Simulation summary

When the etch step (*N)2(*NH)SiF + HF(g) + H2O(g) → (*N)2SiF2···*NH2 + H2O(g) (HF adding across the Si-N back bond (to *NH), with H2O as the proton's relay; biaxially strained by -4%) on (0001) face of beta-Si3N4 carrying 6.0 NH2 and 6.0 NH groups per square nanometer (1.38 nm² cell) is calculated with r²SCAN+rVV10, the calculated Eg of the thin slab before reaction, surface states included is 3.71 eV.

When the reaction O-AlMe(OiPr)* + H2O2 → O-Al(OMe)(OiPr)* + H2O (oxidant's insertion; following O-H* + AlMe2(OiPr) → O-AlMe(OiPr)* + CH4; the grafted Al is bonded to one O and one OH of the surface) on α-cristobalite SiO2(101) with 4.9 single silanols per nm² (1.63 nm² cell) is calculated with HSE06-D3(BJ)//r²SCAN+rVV10, the calculated thin-slab Eg including surface states prior to reaction is 6.22 eV, the slab HOMO energy vs. vacuum before reaction is -7.50 eV, the lowest unoccupied orbital energy of the unreacted slab on the vacuum scale is -1.28 eV, the calculated thin-slab Eg including surface states after reaction and desorption of any gaseous byproduct is 6.02 eV, the highest occupied level of the slab relative to the vacuum level after the reaction and removal of any gaseous product is -7.31 eV and the post-reaction slab LUMO (vs. vacuum, any volatile product removed) is -1.29 eV.

We ran HSE06-D3(BJ)//r²SCAN+rVV10 on the reaction Br* + H* → HBr(g) (recombinative desorption) at facing atoms of two dimer rows (Si-Br and Si-H) on otherwise passivated Si(001)-(2×1):H surface (2.36 nm² cell) (remark: its k-points omit Γ, so the gap may be too wide) and found that its calculated thin-slab Eg including surface states prior to reaction is 2.40 eV, its slab HOMO energy vs. vacuum before reaction is -5.73 eV, its lowest unoccupied orbital energy of the unreacted slab on the vacuum scale is -3.33 eV, its calculated thin-slab Eg including surface states after reaction and desorption of any gaseous byproduct is 1.56 eV, its highest occupied level of the slab relative to the vacuum level after the reaction and removal of any gaseous product is -5.32 eV and its post-reaction slab LUMO (vs. vacuum, any volatile product removed) is -3.76 eV.

When the etch step (*Si)SiH3 → *SiH + SiH2(g) (SiH2 leaving; once the site has reacted with 2 H2) on hydrogen-passivated Si0.5Ge0.5(100)-2×1 surface with a single H bonded to every dimer atom (at the Si that starts bonded to H at 1.48, H at 1.48, H at 1.49 and Si at 2.35 Å, whose 1.48 Å bond breaks, whose 2.35 Å bond breaks, 1.22 nm² cell) is calculated with HSE06-D3(BJ)//r²SCAN+rVV10 (remark: its k-points omit Γ, so the gap may be too wide; one random arrangement of the alloy), the calculated Eg of the thin slab before reaction, surface states included is 2.20 eV, the slab HOMO energy vs. vacuum before the reaction step is -5.29 eV and the slab conduction band minimum (CBM) including surface states, relative to vacuum, before reaction is -3.09 eV.